Computed values

NaTaVO5 (C2/c) by r2SCAN+U => mean atoms-in-molecules (AIM) charge on Na 0.91 e, mean atoms-in-molecules (AIM) charge on Ta 3.07 e, mean atoms-in-molecules (AIM) charge on V 2.15 e, mean atoms-in-molecules (AIM) charge on O -1.23 e
TmVO4 (I41/a) by r²SCAN => mean atoms-in-molecules (AIM) charge on Tm 2.29 e, mean atoms-in-molecules (AIM) charge on V 2.31 e, mean atoms-in-molecules (AIM) charge on O -1.15 e
intermetallic Hf$_2$TiZn (P4/mmm, #123) by r²SCAN => mean atoms-in-molecules (AIM) charge on Hf 0.34 e, mean atoms-in-molecules (AIM) charge on Ti 0.47 e, mean atoms-in-molecules (AIM) charge on Zn -1.14 e
intermetallic TiTaCo (Fddd, #70) by r²SCAN => mean atoms-in-molecules (AIM) charge on Ti 1.17 e, mean atoms-in-molecules (AIM) charge on Ta 0.27 e, mean atoms-in-molecules (AIM) charge on Co -1.45 e
intermetallic ZrAu$_3$Al$_2$ (P6$_3$/mmc, #194) by r²SCAN => mean atoms-in-molecules (AIM) charge on Zr 1.70 e, mean atoms-in-molecules (AIM) charge on Au -1.70 e, mean atoms-in-molecules (AIM) charge on Al 1.70 e
V$_2$Se$_3$S (P$\bar{6}$m2, #187) by r2SCAN+rVV10 => mean atoms-in-molecules (AIM) charge on V 1.40 e, mean atoms-in-molecules (AIM) charge on Se -0.67 e, mean atoms-in-molecules (AIM) charge on S -0.79 e
lanthanum gold sulfide La$_5$AuS$_4$ (C2/m, #12) by r2SCAN+rVV10 => mean atoms-in-molecules (AIM) charge on La 1.59 e, mean atoms-in-molecules (AIM) charge on Au -1.74 e, mean atoms-in-molecules (AIM) charge on S -1.55 e
manganese iridium oxide MnIrO$_4$ (I4$_1$md, #109) by r2SCAN+U => mean atoms-in-molecules (AIM) charge on Mn 2.00 e, mean atoms-in-molecules (AIM) charge on Ir 1.95 e, mean atoms-in-molecules (AIM) charge on O -0.99 e
intermetallic Hf$_3$Ti$_2$Zn (Cmmm, #65) by r²SCAN => mean atoms-in-molecules (AIM) charge on Hf 0.20 e, mean atoms-in-molecules (AIM) charge on Ti 0.37 e, mean atoms-in-molecules (AIM) charge on Zn -1.35 e
intermetallic YFe (Cmcm, #63) by r²SCAN => mean atoms-in-molecules (AIM) charge on Y 1.39 e, mean atoms-in-molecules (AIM) charge on Fe -1.39 e
Ca8PdAu2 (C2/m) by r²SCAN => mean atoms-in-molecules (AIM) charge on Ca 1.15 e, mean atoms-in-molecules (AIM) charge on Pd -3.16 e, mean atoms-in-molecules (AIM) charge on Au -3.02 e
K6Be8O11 (P-1) by r²SCAN => mean atoms-in-molecules (AIM) charge on K 0.83 e, mean atoms-in-molecules (AIM) charge on Be 1.75 e, mean atoms-in-molecules (AIM) charge on O -1.72 e